First-principles data

compound  symmetry  case  functional  remark  result
4H-silicon carbide  -  V_{Si}–S_{C}, ground-state configuration in each charge state  DFT-HSE06  the spin is unsure; not checked against measurements  relaxation volume (charge 0) 7.5 Å³; slope of the formation energy with tensile biaxial strain in the (001) plane (charge 0) -215 meV/%; slope of the formation energy with tensile strain under uniaxial stress along [100] (charge 0) -85 meV/%
Si30C10O55H30 model of organosilicate glass (SiCOH) with a methyl-to-silicon ratio of 1:3  -  reaction Si-O + CH3OH → Si-OCH3 + H-O of one molecule with one Si-O bond, for one 1.62 Å Si–O bond chosen for its low-energy transition state, attacked Si coordinated by 4 O, leaving O by 2 Si, Si–O–Si angle 122°  r²SCAN+rVV10  the glass is a bond-switching model; a higher saddle may lie on the way  zero-point correction to the transition-state energy (relative to the free gas and the empty glass) -0.04 eV
rhombohedral barium titanate  -  Zr_{Ba} defect  DFT-HSE06  not converged with the cell's size  zero phonon line (hole capture at charge +1) 3.50 eV; relaxation energy (hole capture at charge +1) 0.88 eV; mean phonon energy (hole capture at charge +1) 85 meV; lower bound on the Huang Rhys factor (hole capture at charge +1) 10.3; classical barrier to nonradiative capture (hole capture at charge +1) 1.96 eV; emission peak if radiative (hole capture at charge +1) 2.62 eV
HZO  #7  La_{Hf}–F_{O}, polar orthorhombic phase, Hf and Zr in alternate (001) planes, charge -1, spin 1/2, on the O site with 1 Hf and 2 Zr at a mean 2.11 Å, about C1 symmetry, nucleus: F with 2 Zr at 2.16 to 2.19 Å and 1 La at 2.44 Å, part of the defect, 2.16 Å from the atom with the most spin  r²SCAN on HSE06 geometries  in a test radical the isotropic part was over 25% off the all-electron value  isotropic ¹⁹F hyperfine coupling a 4.91 MHz; axial ¹⁹F hyperfine coupling b (A∥ = a + 2b) 6.06 MHz